Ga3In5Se6Te2 (space group P3m1), neutral In-on-Se antisite defect (In_Se) (site 5 of 6), periodic cell with 48 atoms; rVV10 (remark: doubtful: the moment doesn't fit the electron count, so bands are partly filled on this k-mesh); net spin moment of the cell 0.750 μB; largest spin moment on one atom 0.086 μB
Y2VO5 (space group C2/c), P substituting for V, 1 in 4; r2SCAN+D3(BJ); net spin moment of the cell 4 μB; largest spin moment on one atom 1.064 μB
2H-GaS, Cr on the Ga site (Cr_Ga), 1-in-16 replacement; MS-B86bl; net spin moment of the cell 2.996 μB; largest spin moment on one atom 3.051 μB
hafnon (HfO4Si), Fe on the Si site (Fe_Si), 1-in-8 replacement; r2SCAN+rVV10; net spin moment of the cell 4 μB; largest spin moment on one atom 3.048 μB